Simulation summary

## Sr₃Ga₃Ge₂NbO₁₄ (P321)
DFT-r2SCAN results
vibrational Helmholtz free energy at 50 K: 67 meV/atom
vibrational Helmholtz free energy at 100 K: 65 meV/atom
vibrational Helmholtz free energy at 200 K: 54 meV/atom
vibrational Helmholtz free energy at 298 K: 36 meV/atom
vibrational Helmholtz free energy at 600 K: -55 meV/atom
vibrational Helmholtz free energy at 1000 K: -230 meV/atom

## AuAlSe₂ (P4₂/m), conduction electrons
r²SCAN + spin-orbit coupling results
300 K Seebeck coefficient when doped to 1e+18 carriers per cubic centimeter: -566 μV K⁻¹
300 K Seebeck coefficient when doped to 1e+19 carriers per cubic centimeter: -370 μV K⁻¹
300 K Seebeck coefficient when doped to 1e+20 carriers per cubic centimeter: -187 μV K⁻¹
300 K Seebeck coefficient when doped to 1e+21 carriers per cubic centimeter: -62 μV K⁻¹